Calculated properties

compound  space group  functional  bulk elastic modulus [GPa]  measured
orthorhombic ordered Cd0.75Zn0.25S  Pmn2_1  r²SCAN+rVV10  67  -
Be5ZnAs2Se3  C2221  r²SCAN+rVV10  81  -
LiMnF3  R-3  r²SCAN+U  65  -
Ag2CdSiTe4  I-42m  r²SCAN+rVV10  48  -
tetragonal Ta3V3C  I4_1/amd  r²SCAN  202  -
tetragonal CaGaN  P4/nmm  r²SCAN  84  -
hexagonal TiMoC2  P6_3/mmc  r²SCAN  314  -
monoclinic trisodium niobate  P2/c  r²SCAN+rVV10  82  -
rhombohedral Mg5B6O2  R-3m  r²SCAN  155  -
tetragonal Hf2TiO6  P4_2/mnm  r²SCAN  229  -
tetragonal LiMnAg  P4/nmm  r²SCAN  46  -
PbV4O9  P4/n  r²SCAN+U  50  -
hexagonal tungstic oxide  P6  r²SCAN  132  WO3 (P21/c): bulk modulus 27 GPa
Cs2PdC2  P-3m1  r²SCAN  32  -
monoclinic SrAs2  P2_1/c  r²SCAN+rVV10  39  -
trigonal MgHfTe2IBr  P3m1  r²SCAN+D4  20  -